Computed values

Within LDA, SnZnO2 (P4/nmm) is found to have a hole mass (harmonic mean over directions) of 0.528 m_e.
S₂Se₃Te₃Zn₈ (Pm) was studied in PBEsol, where its hole mass (harmonic mean over directions) equals 0.290 m_e.
Within PBEsol, Ge₅Si₄Sn (I-4) (under uniaxial strain of +1% in the [100] direction) is found to have a hole mass (harmonic mean over directions) of 0.119 m_e, an energy relative to the unstrained cell of 0.724 meV/atom and a uniaxial stress, positive in tension of 1.063 GPa.
Within revTPSS, Ge₂O₆TiZr (I4mm) is found to have a hole mass (harmonic mean over directions) of 0.593 m_e.
Within PBE, CdMgO₃Zn (Imm2) is found to have a hole mass (harmonic mean over directions) of 0.568 m_e, a shear modulus (Hill average) of 32.51 GPa, a Young's modulus (Hill average) of 88.87 GPa, a Poisson's ratio (Hill average) of 0.367 and a longitudinal speed of sound in a polycrystal of 5.537 km/s.
Within revPBE, CdTe₄Zn₃ (Cm) ((001) biaxial strain, ε = -2.25%) is found to have a hole mass (harmonic mean over directions) of 0.210 m_e.
Within rSCAN, InN₂Sc (P-3m1) is found to have a hole mass (harmonic mean over directions) of 0.439 m_e.
Within PBE, HfO₆SnZr (P3m1) (at 5 gigapascals) is found to have a hole mass (harmonic mean over directions) of 0.991 m_e.
Within r2SCAN, AlGaSb₂ (Cm) is found to have a hole mass (harmonic mean over directions) of 0.132 m_e.
Within PBE+D3(BJ), MoS₄W (R3m) is found to have a hole mass (harmonic mean over directions) of 0.653 m_e.
Within PBEsol, Ba₂F₁₂TaY (C222) (remark: doubtful) is found to have a hole mass (harmonic mean over directions) of 5.929 m_e.
Within PBEsol, ZrO₂ (zirconium(IV) oxide) (Pca2₁) is found to have a hole mass (harmonic mean over directions) of 1.944 m_e.
BiO₆Pb₂Ta (Amm2) was studied in PBEsol, where its hole mass (harmonic mean over directions) equals 0.594 m_e.
Li2S (Pn-3m) was studied in r2SCAN (remark: doubtful), where its hole mass (harmonic mean over directions) equals 2.359 m_e.
Within PBE, zinc-blende boron antimonide is found to have a hole mass (harmonic mean over directions) of 0.205 m_e.
YScGa2N4 (R-3m) was studied in PBEsol, where its hole mass (harmonic mean over directions) equals 0.667 m_e, its shear modulus (Hill average) equals 73.42 GPa, its Young's modulus (Hill average) equals 196.4 GPa, its elastic constant C11 equals 364.7 GPa and its elastic constant C12 equals 143.3 GPa.